Calculated properties

Compound; System; Method; Remark; Result
ZnF₂(110); ligand transfer F* + AlCl(CH3)2 → CH3* + AlFCl(CH3), which hands CH3 to a top Zn atom (originally bonded to 5 F), 1.65 nm² cell; RPBE//r2SCAN+rVV10; not checked against measurements; "adsorption energy before reaction (negative if bound) -0.40 eV; energy of the separated products relative to the separated reactants 0.26 eV; ΔE from separated reactants to adsorbed products, prior to desorption -0.36 eV; energy to desorb the gaseous product 0.63 eV; reaction energy from the separated reactants to the separated products, in the surface's lowest form found -0.49 eV"
amorphous SiO₂ bearing 4.1 OH groups per square nanometer; "C atom (in C12H14Hf; bonded to 3 C and Hf; one of 2 alike) of the adsorbed product of the step O-H* + O-Hf(MeCp)2(OMe)* → (O)2Hf(MeCp)2* + MeOH (earlier: Hf(MeCp)2Me(OMe) binds at O-H and loses Me as CH4), coverage 0.69 per nm²"; r2SCAN ΔSCF on r2SCAN+rVV10 geometries; "its lab check passed, but had no case like this; one small patch, and a learned potential made the glass; the surface is metastable, as it has a lower form; the product may have lower forms"; EB(C 1s) (adsorbate-free surface E_vac = 0, calibrated to one experimental line) 290.33 eV
the gas-phase reaction HfI4 + Si(OH)(OSiH3)3 → Hf(OSi(OSiH3)3)I3 + HI; "second reactant: a molecular model of a lone silanol; surface modeled: silica"; r2SCAN-D4//ωB97X-D3(BJ); not checked against measurements; heat of reaction ΔH at 298 K -31.3 kJ mol⁻¹
a-InGaZnO₄; reaction Zn-O + H2O → Zn-OH + H-O of one molecule with one Zn-O bond, at one 1.89 Å bond picked as typical, with the attacked Zn bonded to 4 O, and the leaving O to 2 Ga and 1 Zn at angles of 114° and 128° to the bond; transition-state theory on r2SCAN+rVV10; "not checked against measurements; a learned potential made the glass; other bonds change too; includes the molecule's move from another atom, where it may react more easily; the attacked bond doesn't fully break; no tunnelling or back reaction"; "log10 of the pre-exponential factor in s⁻¹ at 25 °C, including the zero-point contribution 13.4; log10 of the pre-exponential factor in s⁻¹ at 400 °C, including the zero-point contribution 13.5; log10 of the pre-exponential factor in s⁻¹ at 900 °C, including the zero-point contribution 13.6"